CsCr(NH3)6(ClO4)2Cl2 (R-3) was studied in r2SCAN+U+rVV10, where its ΔE$_{f}$ equals -0.61 eV/atom.
AlAuS$_{2}$ (Pccm) was studied in r2SCAN+rVV10, where its elastic constant C$_{11}$ equals 22.3 GPa, its elastic constant C$_{12}$ equals 29.3 GPa, its elastic constant C$_{13}$ equals 12.8 GPa, its elastic constant C$_{22}$ equals 96.2 GPa, its elastic constant C$_{23}$ equals 16.1 GPa and its elastic constant C$_{33}$ equals 110 GPa.
Within r2SCAN+rVV10, Bi$_{2}$CaIn$_{6}$ (C2/m) is found to have an unscreened Drude plasma frequency ħω_p of 4.88 eV, a smallest principal value of unscreened ħω_p of 4.58 eV, an energy of the lowest-lying plasmon of 11.49 eV, a Q$_{LSP}$ (−ε′/ε″) at 633 nm of 0.71, an opaque-surface solar absorptance α$_{sol}$ of 24 % and a daylight transmittance of a 10 nm film of 16 %.
Within r2SCAN, Ir$_{5}$Mn (Cmmm) is found to have an elastic constant C$_{11}$ of 517 GPa, an elastic constant C$_{12}$ of 199 GPa, an elastic constant C$_{13}$ of 223 GPa, an elastic constant C$_{22}$ of 495 GPa, an elastic constant C$_{23}$ of 201 GPa and an elastic constant C$_{33}$ of 507 GPa.
Within r2SCAN, CaTiO3 (P21/c) is found to have a titanium 3d occupation number per atom of 2.0, a normalized first moment of the occupied Ti 3d projected density of states about the VBM of -2.58 eV, an oxygen 2p occupation number per atom of 5.0 and a normalized first moment of the occupied O 2p projected density of states about the VBM of -1.75 eV.
Within r2SCAN, Au$_{4}$InMg$_{3}$ (P4/mmm) is found to have an Au 5d partial density of states at the Fermi level per eV per Au atom of 0.051, an In 5s partial density of states at the Fermi level per eV per In atom of 0.090 and an In 5p partial density of states at the Fermi level per eV per In atom of 0.44.
NbPd$_{4}$V (Pmmm) was studied in r2SCAN, where its Nb-site V$_{zz}$ equals -4.18 ×10²¹ V/m², its electric field gradient asymmetry η at the niobium nucleus equals 0.54, its magnitude of C$_{Q}$(Nb) equals 32.3 MHz, its highest-frequency Nb NQR line equals 5.26 MHz, its V-site V$_{zz}$ equals 2.11 ×10²¹ V/m² and its electric field gradient asymmetry η at the vanadium nucleus equals 0.84.
N$_{3}$RaW (C2/m) was studied in r2SCAN, where its first-neighbor distance r(N–N) equals 1.32 Å, its d$_{NN}$(W–N) equals 1.79 Å and its d$_{NN}$(Ra–N) equals 2.74 Å.
AlHfNTi$_{2}$ (Cmcm) was studied in r2SCAN, where its Hf 5d partial density of states at the Fermi level per eV per Hf atom equals 0.49, its Ti 3d partial density of states at the Fermi level per eV per Ti atom equals 0.74, its Al 3p partial density of states at the Fermi level per eV per Al atom equals 0.14 and its N 2p partial density of states at the Fermi level per eV per N atom equals 0.038.
Within r2SCAN, the 99Ru Mössbauer spectrum of RuTe$_{2}$ (Pa$\bar{3}$) is found to have a Ru Mössbauer isomer shift with respect to ruthenium metal of -0.61 mm/s, a nuclear quadrupole coupling constant of ruthenium of -0.49 mm/s, a Ru-site V$_{zz}$ of -6.27 ×10²¹ V/m² and an electric field gradient asymmetry η at the ruthenium nucleus of 0.00.
Within r2SCAN, UMn5P3 (Pnma) is found to have a cell volume per atom of 14.0 Å3/atom.
Cl$_{6}$MnSc (C2) was studied in r2SCAN+U+rVV10 shifted to the HSE06 gap, where its theoretical onset energy in excess of the band gap E$_{g}$ equals 0.17 eV, its energy at which direct absorption first reaches 10 per micrometre equals 2.54 eV, its absorption coefficient at 589 nm from direct transitions equals 0.00 per μm and its limiting efficiency of a 0.5-micrometre-thick solar cell based on the direct absorption spectrum equals 17.6 %.
MnRu$_{2}$V (P4/mmm) was studied in r2SCAN, where its logarithmic volume derivative of the magnetic moment equals 0.86 and its B equals 239 GPa.
Within r2SCAN+U, YbCoO3 (Pnma) is found to have an absolute value of the spin moment μ$_{S}$ at the Yb site (SOC included) of 0.87 μ_B and a total spin magnetic moment with spin-orbit coupling of 0.92 μB per formula unit.
CaO$_{3}$Si (P2$_{1}$/c) was studied in HSE06, where its theoretical energy band gap equals 6.74 eV.
CFeY (Imma) was studied in r2SCAN, where its intensity reflection coefficient at 450 nm equals 42 %, its intensity reflection coefficient at 550 nm equals 40 %, its intensity reflection coefficient at 633 nm equals 43 % and its intensity reflection coefficient at 650 nm equals 45 %.